MACE-MPA-0 (machine-learned potential) gives CoMnBe2 [Fm-3m, #225] a lowest q = 0 optical phonon frequency ν_opt (minus sign if imaginary) of 207.3 cm^-1.
SevenNet-0+D3(BJ) (machine-learned potential) gives ZrAl2PbO6 [R32, #155] a lowest q = 0 optical phonon frequency ν_opt (minus sign if imaginary) of -221.2 cm^-1.
GGA-PBE gives CdAlInO4 [R3m, #160] a lowest q = 0 optical phonon frequency ν_opt (minus sign if imaginary) of 69.20 cm^-1.
PET-OMat-S+D3(BJ) (machine-learned potential) predicts that MoWSe2Te2 [P-6m2, #187] has a lowest q = 0 optical phonon frequency ν_opt (minus sign if imaginary) of 25.46 cm^-1.
PET-OMat-S+D3(BJ) (machine-learned potential) predicts that ZnHgS2 [P3m1, #156] has a lowest q = 0 optical phonon frequency ν_opt (minus sign if imaginary) of 18.53 cm^-1.
r²SCAN predicts that Y4As2Se3 [P-6m2, #187] has a lowest q = 0 optical phonon frequency ν_opt (minus sign if imaginary) of 28.11 cm^-1.
CHGNet 0.3.0 (machine-learned potential) gives In2AlAs2Sb [Imm2] (+2% uniaxial strain along [001], other dimensions held) a lowest q = 0 optical phonon frequency ν_opt (minus sign if imaginary) of 11.39 cm^-1.
GGA-PBEsol gives AlB2-type YB2 (+0.8% biaxial strain parallel to (0001)) a lowest q = 0 optical phonon frequency ν_opt (minus sign if imaginary) of 355.4 cm^-1.
SevenNet-0 (machine-learned potential) gives Fe4TaLaSi4 [C2/m, #12] a lowest q = 0 optical phonon frequency ν_opt (minus sign if imaginary) of 62.72 cm^-1.
GGA-PBEsol predicts that 4H-Ag [P63/mmc] (-0.75% uniaxial strain along [1-100]) has a lowest q = 0 optical phonon frequency ν_opt (minus sign if imaginary) of 51.87 cm^-1.
PET-OMat-S (machine-learned potential) gives MnFeNi4Pt2 [P-4m2] a lowest q = 0 optical phonon frequency ν_opt (minus sign if imaginary) of 94.75 cm^-1.
PET-OMat-S (machine-learned potential) predicts that CuIrAl [Pmmm] has a lowest q = 0 optical phonon frequency ν_opt (minus sign if imaginary) of 83.49 cm^-1.
PBE+D3(BJ) predicts that monoclinic InSe [C2/m, #12] (+2.25% biaxial strain parallel to (010)) has a lowest q = 0 optical phonon frequency ν_opt (minus sign if imaginary) of 51.39 cm^-1.
GGA-PBEsol gives Al2GaYN4 [P3m1, #156] (constrained to the InGaAl2N4 lattice) a lowest q = 0 optical phonon frequency ν_opt (minus sign if imaginary) of 57.53 cm^-1.
r²SCAN predicts that K2PtC2 [P-3m1] has a lowest q = 0 optical phonon frequency ν_opt (minus sign if imaginary) of 56.38 cm^-1.
LDA gives Mg3SeTe2 [Imm2] a lowest q = 0 optical phonon frequency ν_opt (minus sign if imaginary) of 49.66 cm^-1.
GGA-PBEsol gives NaSnFBr2 [P4/mmm] a lowest q = 0 optical phonon frequency ν_opt (minus sign if imaginary) of -86.56 cm^-1.
GFN1-xTB (tight binding) gives ZB InAs (shear strain of +4.5% between the [001] and [110] directions) a lowest q = 0 optical phonon frequency ν_opt (minus sign if imaginary) of 226.0 cm^-1.
GGA-PBEsol predicts that Cd2SSe [R-3m] has a lowest q = 0 optical phonon frequency ν_opt (minus sign if imaginary) of -54.42 cm^-1.
SevenNet-l3i5 (machine-learned potential) predicts that ZnCdSeTe [P3m1, #156] has a lowest q = 0 optical phonon frequency ν_opt (minus sign if imaginary) of 38.46 cm^-1.
PET-OMat-S (machine-learned potential) gives Al3YO6 [R3, #146] a lowest q = 0 optical phonon frequency ν_opt (minus sign if imaginary) of 151.0 cm^-1.
GGA-PBE predicts that InHf3N4 [Pm-3m, #221] has a lowest q = 0 optical phonon frequency ν_opt (minus sign if imaginary) of 117.3 cm^-1.
GGA-PBE gives Sn3HfO8 [Cmmm, #65] (-1.5% biaxial strain parallel to (001)) a lowest q = 0 optical phonon frequency ν_opt (minus sign if imaginary) of 92.18 cm^-1, a mean clamped-ion dielectric constant of 4.559 and a directionally averaged long-wavelength refractive index of 2.135.
PET-OMat-S (machine-learned potential) gives SnGaMn6 [P-6m2, #187] (remark: not the ground state) a lowest q = 0 optical phonon frequency ν_opt (minus sign if imaginary) of 110.7 cm^-1.
PET-MAD-S 1.6 (machine-learned potential) predicts that ZnPbS2 [R-3m, #166] has a lowest q = 0 optical phonon frequency ν_opt (minus sign if imaginary) of -30.43 cm^-1.
GFN1-xTB (tight binding) gives a two-dimensional structure of TiSSe a lowest q = 0 optical phonon frequency ν_opt (minus sign if imaginary) of 158.3 cm^-1.
LDA gives ReSSe [P-3m1, #164] a lowest q = 0 optical phonon frequency ν_opt (minus sign if imaginary) of 26.17 cm^-1.
rigid-ion Morse (force field) predicts that tetragonal rutile SnO2 (shear strain of +1.2% between the [100] and [001] directions) has a lowest q = 0 optical phonon frequency ν_opt (minus sign if imaginary) of 171.2 cm^-1.
SevenNet-0 (machine-learned potential) gives AlSc2N3 [C2/m, #12] a lowest q = 0 optical phonon frequency ν_opt (minus sign if imaginary) of -142.1 cm^-1.
LDA gives In3Mg [Pm-3m, #221] a lowest q = 0 optical phonon frequency ν_opt (minus sign if imaginary) of 63.72 cm^-1.
GGA-PBEsol predicts that PtS [P4_2/mmc, #131] (+0.5% biaxial strain parallel to (100)) has a lowest q = 0 optical phonon frequency ν_opt (minus sign if imaginary) of 106.6 cm^-1.
GGA-PBE gives ZnMg2O3 [P-3m1, #164] (under uniaxial strain of -3.6% in the [0001] direction) a lowest q = 0 optical phonon frequency ν_opt (minus sign if imaginary) of 143.8 cm^-1, a mean clamped-ion dielectric constant of 3.713, a directionally averaged long-wavelength refractive index of 1.927 and a birefringence (ne − no) of -0.039.